Computed values

Task: estimate the PET-OMat-S+D3(BJ) (machine-learned potential) result for NSe2O [P-1] (remark: without LO-TO splitting).
Answer: highest optical phonon frequency at Γ 782 cm-1

Q: What does hybrid DFT (HSE06) give for Co3Ga2Ge [Cmmm]?
A: The average DOS within approximately ±0.2 eV of the Fermi level is 0.278 states/eV per atom, the near-E_F spin polarization is -4.55 % and the highest spin magnetic moment among all atomic sites is 1.032 μB.

Task: estimate the DFT (LDA) result for MgY3C [Pm-3m].
Answer: average DOS within approximately ±0.2 eV of the Fermi level 1.357 states/eV per atom

Task: estimate the DFT (PBEsol) result for Pb5Si3 [Amm2].
Answer: average DOS within approximately ±0.2 eV of the Fermi level 0.438 states/eV per atom